{"formula": "Mg2Au on AlN(10-10)", "xc": "r2SCAN with HSE06 band edges", "remark": "this method failed its lab check", "n-SBH [eV]": 2.75, "p-SBH [eV]": 2.86}
{"formula": "Ag on a CdSe(0001̄) substrate", "xc": "r2SCAN with HSE06 band edges", "remark": "this method failed a lab check: a barrier's change between two contacts on one III–V crystal; this method failed a lab check: a barrier's change between two nitrides or other such compounds on Si or Ge", "n-SBH [eV]": -0.17, "p-SBH [eV]": 1.58, "observed": "Ag on CdSe: Schottky barrier for electrons = 0.43 eV (300 K)"}